First-principles data

Calculations on amorphous Sb12Se54Si19Te15 with r2SCAN with HSE06's shift (remark: a learned potential made the glass; this method failed a lab check: Tauc gap, between like materials) yield a calculated Tauc gap of 1.60 eV.
With r2SCAN+rVV10, we obtain for amorphous Hf0.4Y0.28Ta0.27La0.05O1.97 (remark: a learned potential made the glass) a density of 7.899 g/cm³, a Young's modulus of 126 GPa, a mean coordination of the cations of 6.40, a mean bond length of 2.161 Å and a formation energy of -3.59 eV/atom.